optB88-vdW//rev-vdW-DF2 gives CH2CCH2/ε-TaN(10-11) (N-terminated surface) (remark: the same calculation in rev-vdW-DF2 missed its lab check on binding energies) a ΔG_ads (harmonic approximation, 200 °C, 10 Pa) of -2.04 eV, a ΔG_ads (harmonic approximation, 300 °C, 10 Pa) of -1.76 eV and a ΔG_ads (harmonic approximation, 400 °C, 10 Pa) of -1.48 eV.
RPBE//rev-vdW-DF2 gives Rh(CH2CHCH2)(CO)2 adsorbed on Rh(211) (remark: the same calculation in rev-vdW-DF2 missed its lab check on binding energies) a ΔG_ads (harmonic approximation, 200 °C, 10 Pa) of -0.91 eV, a ΔG_ads (harmonic approximation, 300 °C, 10 Pa) of -0.62 eV and a ΔG_ads (harmonic approximation, 400 °C, 10 Pa) of -0.33 eV.
optB88-vdW//rev-vdW-DF2 gives cyclo[C(CHCH2)CHCHCHCHCH] adsorbed on Mo(110) (remark: the same calculation in rev-vdW-DF2 missed its lab check on binding energies) a ΔG_ads (harmonic approximation, 200 °C, 10 Pa) of -2.31 eV, a ΔG_ads (harmonic approximation, 300 °C, 10 Pa) of -1.99 eV and a ΔG_ads (harmonic approximation, 400 °C, 10 Pa) of -1.68 eV.
r2SCAN+rVV10//rev-vdW-DF2 gives CH3Br on Si-terminated hexagonal MoSi2(10-11) (remark: the same calculation in rev-vdW-DF2 missed its lab check on binding energies) a ΔG_ads (harmonic approximation, 200 °C, 10 Pa) of 0.63 eV, a ΔG_ads (harmonic approximation, 300 °C, 10 Pa) of 0.83 eV and a ΔG_ads (harmonic approximation, 400 °C, 10 Pa) of 1.03 eV.
rev-vdW-DF2 predicts that adsorbed AlH2(CH2CHCH2) on Al/Ni-terminated NiAl(110) (remark: this method missed its lab check on binding energies) has a ΔG_ads (harmonic approximation, 200 °C, 10 Pa) of -0.76 eV, a ΔG_ads (harmonic approximation, 300 °C, 10 Pa) of -0.49 eV and a ΔG_ads (harmonic approximation, 400 °C, 10 Pa) of -0.22 eV.
r2SCAN+rVV10//rev-vdW-DF2 predicts that atomic Cl adsorbed on Ru(0001) (remark: the same calculation in rev-vdW-DF2 missed its lab check on binding energies) has a ΔG_ads (harmonic approximation, 200 °C, 10 Pa) of -3.18 eV, a ΔG_ads (harmonic approximation, 300 °C, 10 Pa) of -2.97 eV and a ΔG_ads (harmonic approximation, 400 °C, 10 Pa) of -2.76 eV.
r2SCAN+rVV10//rev-vdW-DF2 gives IrF4 adsorbed on Si-terminated IrSi(011) (axes b < a < c) (remark: the same calculation in rev-vdW-DF2 missed its lab check on binding energies; some starts fell apart, so it may be short-lived) a ΔG_ads (harmonic approximation, 200 °C, 10 Pa) of -3.61 eV, a ΔG_ads (harmonic approximation, 300 °C, 10 Pa) of -3.34 eV and a ΔG_ads (harmonic approximation, 400 °C, 10 Pa) of -3.07 eV.
rev-vdW-DF2 predicts that adsorbed CH3CH2CH2CH3 on Al/Ir-terminated IrAl(110) (remark: this method missed its lab check on binding energies) has a ΔG_ads (harmonic approximation, 200 °C, 10 Pa) of 0.69 eV, a ΔG_ads (harmonic approximation, 300 °C, 10 Pa) of 0.92 eV and a ΔG_ads (harmonic approximation, 400 °C, 10 Pa) of 1.15 eV.